Simulation summary

Q: What does r2SCAN+rVV10 give for H2O adsorbed on a full inhibitor layer of benzotriazole (bound by benzotriazole + OH* → C6H4N3* + H2O; 2.1 per nm²) on non-crystalline SiO2 with 4.1 surface OH groups per square nanometer (1.45 nm² surface unit cell) (remark: this method missed its lab check on layers' densities and losses; one patch of a glass that a learned potential made; the slab has a lower form)?
A: The energy of molecular adsorption, with negative values meaning bound is -0.72 eV.